Calculated properties

EAM (force field) gives NiAg2 (I4/mmm) (remark: without LO-TO splitting) a top zone-centre optical mode of 198 cm⁻¹.
PET-OMat-S+D3(BJ) (machine-learned potential) predicts that ZrIrSb (F-43m) (-2.4% biaxial strain in the (001) plane) has an atomic volume of 20.2 Å3/atom.
DD-r2SCANH gives orthorhombic In$_{4}$S$_{4}$TeSe (Imm2, #44) a calculated E$_{g}$ of 3.07 eV.
B3LYP gives tetragonal Al$_{2}$InNP$_{2}$ (I$\bar{4}$m2, #119) a calculated E$_{g}$ of 1.55 eV.